[TPSS] monoclinic Y4HfTi2SnO14 (space group C2/m, No. 12): energy relative to the composition-weighted average of Y4Ti3SnO14 and Y4Hf3SnO14 in their R-3m forms = 1.091 meV/atom
[DFT (PBEsol)] orthorhombic InGaAlAs3 (space group Imm2, No. 44): lattice parameter a = 4.109 Å, lattice constant b = 4.116 Å, c = 17.44 Å, crystal density = 4.912 g/cm³, average nearest-neighbor distance = 2.495 Å, shortest nearest-neighbor distance = 2.468 Å